Al3CuRu2 (space group P4/mmm, #123) by SevenNet-l3i5 (machine-learned potential) (remark: without LO-TO splitting) -> highest Γ-point phonon frequency 387 cm⁻¹
Cd6Si2NF (space group Fm-3m) by PET-MAD-S 1.6 (machine-learned potential) (remark: without LO-TO splitting) -> highest Γ-point phonon frequency 404 cm⁻¹
BiCu3Se4 (space group P-43m, #215) by MACE-MPA-0 (machine-learned potential) (remark: without LO-TO splitting) -> highest Γ-point phonon frequency 173 cm⁻¹
As3Gd2Ir4Mn (space group P-4m2, #115) by r²SCAN (remark: without LO-TO splitting) -> highest Γ-point phonon frequency 309 cm⁻¹
Mg3HfAu4 (space group P4/mmm) by PBEsol (remark: without LO-TO splitting) -> highest Γ-point phonon frequency 274 cm⁻¹
BaGe3Ni (space group I4mm, #107) by MACE-MPA-0 (machine-learned potential) (remark: without LO-TO splitting) -> highest Γ-point phonon frequency 194 cm⁻¹
Co2NiPd3 (space group C2/m, #12) by EAM (force field) (remark: without LO-TO splitting) -> highest Γ-point phonon frequency 257 cm⁻¹
TiMoInC (space group P63mc) by SevenNet-0 (machine-learned potential) (remark: without LO-TO splitting) -> highest Γ-point phonon frequency 496 cm⁻¹
At2ClLa (space group R3m, #160) by rev-vdW-DF2 (remark: without LO-TO splitting) -> highest Γ-point phonon frequency 252 cm⁻¹
Bi2O8Sr3 (space group R-3m, #166) by PBEsol (remark: without LO-TO splitting) -> highest Γ-point phonon frequency 715 cm⁻¹
In2AlBAs4 (space group Amm2) by PET-MAD-S 1.6 (machine-learned potential) (remark: without LO-TO splitting) -> highest Γ-point phonon frequency 517 cm⁻¹
Cu2Lu2PbSrTe6 (space group Amm2, #38) by PBEsol (remark: without LO-TO splitting) -> highest Γ-point phonon frequency 157 cm⁻¹
C6H8O2 (space group C2/c, #15) by r2SCAN+D3(BJ) (remark: without LO-TO splitting) -> highest Γ-point phonon frequency 3190 cm⁻¹
HfTiRuNi (space group P4mm) by PET-OMat-S (machine-learned potential) (remark: without LO-TO splitting) -> highest Γ-point phonon frequency 282 cm⁻¹
Ag2Al8Ni2RuW3 (space group Fmmm, #69) by MACE-MPA-0 (machine-learned potential) (remark: without LO-TO splitting) -> highest Γ-point phonon frequency 332 cm⁻¹
Al2LaPt4 (space group I4/mmm, #139) by MACE-MPA-0 (machine-learned potential) (remark: without LO-TO splitting) -> highest Γ-point phonon frequency 332 cm⁻¹
rocksalt AsY (space group Fm-3m, #225) by LDA (remark: without LO-TO splitting) -> highest Γ-point phonon frequency 195 cm⁻¹
AlAs4In2Y (space group I4/mmm, #139) by PET-MAD-S 1.6 (machine-learned potential) (remark: without LO-TO splitting) -> highest Γ-point phonon frequency 300 cm⁻¹
FeGa (space group Pm-3m, #221) by PBEsol (remark: without LO-TO splitting) -> highest Γ-point phonon frequency 266 cm⁻¹
AgZrPO5 (space group C2/c) by MACE-MPA-0 (machine-learned potential) (remark: without LO-TO splitting) -> highest Γ-point phonon frequency 1007 cm⁻¹
AlCr2LaO6 (space group R3, #146) by MACE-MPA-0+D3(BJ) (machine-learned potential) (remark: not the ground state; without LO-TO splitting) -> highest Γ-point phonon frequency 734 cm⁻¹
Ag2Cl6NaY (space group R3, #146) by PBEsol (remark: without LO-TO splitting) -> highest Γ-point phonon frequency 263 cm⁻¹
InVW (space group P3m1, #156) by MACE-MPA-0 (machine-learned potential) (remark: without LO-TO splitting) -> highest Γ-point phonon frequency 225 cm⁻¹
Ta4Ti5 (space group I4/mmm, #139) by PET-OMAD-S (machine-learned potential) (remark: without LO-TO splitting) -> highest Γ-point phonon frequency 218 cm⁻¹
Co3Pd4Ni (space group Pmm2) by PET-OMat-S (machine-learned potential) (remark: without LO-TO splitting) -> highest Γ-point phonon frequency 231 cm⁻¹
Au3NaS2Se2Zr (space group Cmm2, #35) by PBEsol (remark: without LO-TO splitting) -> highest Γ-point phonon frequency 371 cm⁻¹
Co2La6Ni (space group P-31m, #162) by SevenNet-0 (machine-learned potential) (remark: doubtful: it relaxed to a cell whose proportions differ from the given one's by over 8%; without LO-TO splitting) -> highest Γ-point phonon frequency 122 cm⁻¹
La4PS2Ti (space group P2/m, #10) by PET-OMat-S (machine-learned potential) (remark: without LO-TO splitting) -> highest Γ-point phonon frequency 258 cm⁻¹
AsC2Hf4In (space group P-6m2, #187) by PET-OMat-S (machine-learned potential) (remark: without LO-TO splitting) -> highest Γ-point phonon frequency 558 cm⁻¹
Cu3Pt4 (space group R3, #146) by PET-MAD-S 1.6 (machine-learned potential) (remark: without LO-TO splitting) -> highest Γ-point phonon frequency 188 cm⁻¹
AgBiNi3Pb2 (space group Cm, #8) by MACE-MPA-0 (machine-learned potential) (remark: without LO-TO splitting) -> highest Γ-point phonon frequency 165 cm⁻¹
Co6Mn5Ni (space group Cmmm, #65) by MACE-MPA-0 (machine-learned potential) (remark: without LO-TO splitting) -> highest Γ-point phonon frequency 257 cm⁻¹